At the r²SCAN+rVV10 level, Au3SnSb3 in P-1 shows a density of states at the Fermi level with spin-orbit coupling of 0.38 per eV per atom. At the r2SCAN level, SrRuOsP2 in I-4m2, #119 shows a density of states at the Fermi level with spin-orbit coupling of 0.35 per eV per atom. According to r²SCAN+rVV10, Mg2SnBi in Cmcm, #63 has a density of states at the Fermi level with spin-orbit coupling of 0.34 per eV per atom. According to r2SCAN, HfZrNi in Cm, #8 has a density of states at the Fermi level with spin-orbit coupling of 0.91 per eV per atom and a cohesive energy Ec including the spin-orbit interaction of 5.69 eV/atom. At the r²SCAN+rVV10 level, HgAlTe2 in I4/mcm, #140 shows a density of states at the Fermi level with spin-orbit coupling of 0.23 per eV per atom. At the r2SCAN level, Ti3PtC in R-3c shows a density of states at the Fermi level with spin-orbit coupling of 0.31 per eV per atom and a cohesive energy Ec including the spin-orbit interaction of 6.28 eV/atom. At the r²SCAN+rVV10 level, Ca11Sb10 in I4/mmm shows a density of states at the Fermi level with spin-orbit coupling of 0.19 per eV per atom. According to r2SCAN, Ca2LaSn in P4/mmm, #123 has a density of states at the Fermi level with spin-orbit coupling of 0.54 per eV per atom. According to r2SCAN, La2IrPd3Sn4 in P-4m2 has a density of states at the Fermi level with spin-orbit coupling of 0.54 per eV per atom. At the r2SCAN level, Ir2InAl in P4/mmm shows a density of states at the Fermi level with spin-orbit coupling of 0.32 per eV per atom. According to r2SCAN, HfCuGaGe in P4/nmm, #129 has a density of states at the Fermi level with spin-orbit coupling of 0.42 per eV per atom. At the r2SCAN level, HfPdAu2 in Pmmn, #59 shows a density of states at the Fermi level with spin-orbit coupling of 0.39 per eV per atom.